| Compound | Symmetry | Case | Method | Remark | Result | experiment |
|---|---|---|---|---|---|---|
| wurtz-kesterite ZnAg₂SiS₄ | - | Hg atom occupying a Zn lattice site (Hg_Zn), 1-in-4 replacement | hybrid DFT (HSE06) | - | calculated widest gap near the Fermi level 2.681 eV; calculated gap between filled and empty levels 2.681 eV | undoped ZnAg2SiS4 (Pc): optical gap = 3.28 eV |
| zincblende indium antimonide | F-43m | - | CAM-B3LYP | - | calculated widest gap near the Fermi level 2.797 eV; calculated gap between filled and empty levels 2.797 eV | band gap = 0.17 eV (ZnS type, 298 K) |
| Pt₃K₆GeC₁₇N₁₈ | Cm | - | DSH | - | calculated widest gap near the Fermi level 6.593 eV; calculated gap between filled and empty levels 6.593 eV | - |
| AgYCa₂Se₄ | P2/m | neutral Ag vacancy (V_Ag), 32-atom supercell | DFT (PBEsol) | - | calculated widest gap near the Fermi level 0.681 eV; calculated gap between filled and empty levels 0.000 eV | - |
| In6Ga2P3As5 | P1 | neutral Ga-on-P antisite (next to 2 Ga and 2 In), 32-atom cell | hybrid DFT (HSE06) | - | calculated widest gap near the Fermi level 0.335 eV; calculated gap between filled and empty levels 0.000 eV | - |
| InHg₂CsTe₄ | I222 | neutral Hg self-interstitial (Hgᵢ), 32-atom supercell | DD-RSH-CAM | - | calculated widest gap near the Fermi level 2.593 eV; calculated gap between filled and empty levels 2.593 eV | - |
| CuLaBaS₃ | Pnma | - | HSEsol | - | calculated widest gap near the Fermi level 1.853 eV; calculated gap between filled and empty levels 1.853 eV | - |
| K₂H₂MnOF₅ | P2₁/m | N atom occupying an O lattice site (N_O), 1-in-4 replacement | HSEsol | not the ground state | calculated widest gap near the Fermi level 2.404 eV; calculated gap between filled and empty levels 2.404 eV; net spin moment of the cell 17 μB; largest spin moment on one atom 3.440 μB | - |
| magnesium orthotitanate | P4₁22 | - | mTASK | - | calculated widest gap near the Fermi level 4.803 eV; calculated gap between filled and empty levels 4.803 eV | - |
| Tl₂TeCl₂Br₄ | C2/m | Cd atom occupying a Tl lattice site (Cd_Tl), 1-in-8 replacement | hybrid DFT (HSE06) | doubtful: a missing or small moment may come from starting with too little spin, or none | calculated widest gap near the Fermi level 1.964 eV; calculated gap between filled and empty levels 0.000 eV | - |
| ordered ZnGe₀.₅Si₀.₅N₂ | Pm | neutral Zn vacancy (V_Zn) (3-fold site), 32-atom supercell | hybrid DFT (HSE06) | - | calculated widest gap near the Fermi level 2.039 eV; calculated gap between filled and empty levels 0.168 eV | - |
| ferroelectric lithium niobate | R3c | - | hybrid DFT (HSE06) | - | calculated widest gap near the Fermi level 5.126 eV; calculated gap between filled and empty levels 5.126 eV | optical gap = 3.78 eV (ferroelectric, direct, optical absorption) |
| LiP | P21/c | Na substituting for Li (9-fold site), 1 in 32 | hybrid DFT (HSE06) | - | calculated widest gap near the Fermi level 1.489 eV; calculated gap between filled and empty levels 1.489 eV | - |
| ordered AlTa₀.₅Nb₀.₅O₄ | C2 | neutral Al vacancy (V_Al) (site 1 of 2), 24-atom supercell | AM05 | - | calculated widest gap near the Fermi level 2.341 eV; calculated gap between filled and empty levels 0.000 eV | - |
| FeGa3 | P42/mnm | In substituting for Ga (3-fold site), 1 in 24 | PBE0 | - | calculated widest gap near the Fermi level 1.565 eV; calculated gap between filled and empty levels 1.565 eV | - |
| CaLaCuTe3 | Cmcm | Li substituting for Cu, 1 in 6 | r2SCAN+D4 | - | calculated widest gap near the Fermi level 1.050 eV; calculated gap between filled and empty levels 1.050 eV | - |
| ordered Cd₀.₁₂₅Hg₀.₃₇₅Zn₀.₅S | P3m1 | neutral Hg vacancy (V_Hg) (site 1 of 3), 48-atom supercell | r2SCAN0 | doubtful: the run may have ended in a false, metastable or unconverged electronic or spin state | calculated widest gap near the Fermi level 1.564 eV; net spin moment of the cell 0.000 μB; largest spin moment on one atom 0.161 μB | - |
| GaBAs₂ | I-42d | Si atom occupying a Ga lattice site (Si_Ga), 1-in-16 replacement | DFT (PBEsol) | - | calculated widest gap near the Fermi level 0.594 eV; calculated gap between filled and empty levels 0.000 eV | - |
| Cs₄Au₂AsBi | Amm2 | Sb atom occupying a Bi lattice site (Sb_Bi), 1-in-4 replacement | DFT (r2SCAN) | - | calculated widest gap near the Fermi level 1.250 eV; calculated gap between filled and empty levels 1.250 eV | - |
| Ba₂OTe | P4/nmm | - | DD-RSH-CAM | - | calculated widest gap near the Fermi level 3.111 eV; calculated gap between filled and empty levels 3.111 eV | optical gap = 3.0 eV (approximate value) |
| ordered Ba₀.₅Sr₀.₅CuSF | P4mm | neutral F vacancy (V_F), 32-atom supercell | hybrid DFT (HSE06) | - | calculated widest gap near the Fermi level 1.320 eV; calculated gap between filled and empty levels 0.827 eV; largest spin moment on one atom 0.041 μB | - |
| ordered Cs₀.₅K₀.₅O | C2/c | - | hybrid DFT (HSE06) | - | calculated widest gap near the Fermi level 3.546 eV; calculated gap between filled and empty levels 3.546 eV | - |
| ordered TiPtGe₀.₂₅Si₀.₇₅ | I-42m | Sb atom occupying a Si lattice site (Sb_Si) (site 2 of 2), 1-in-6 replacement | DFT (r2SCAN) | - | calculated widest gap near the Fermi level 1.050 eV; calculated gap between filled and empty levels 0.000 eV | - |
| Sc2AlNbO7 | Cm | neutral Nb-on-Sc antisite, 33-atom cell | GW (G₀W₀@r2SCAN) | - | calculated widest gap near the Fermi level 3.864 eV; calculated gap between filled and empty levels 2.068 eV | - |